[r2SCAN meta-GGA] Al3GeLa2 in P-6m2: states at the Fermi level = 0.42 per eV per atom
[r2SCAN meta-GGA] Ba6GaZn2 in Immm: magnetic moment = 0.07 μB per atom
[r2SCAN+rVV10] CuKPuSe3 in Cmcm: electron mass (along a) = 4.3 m_e, electron mass (along c) = 12 m_e
[r2SCAN+U+rVV10 shifted to the HSE06 gap] Cl6CrIn in C2: onset of direct absorption at 1 per μm = 4.29 eV, calculated onset above band gap = 0.09 eV, onset of direct absorption at 10 per μm = 4.46 eV, direct absorption at 589 nm = 0.00 per μm, efficiency of an ideal solar cell 0.5 μm thick by direct absorption = 0.0 %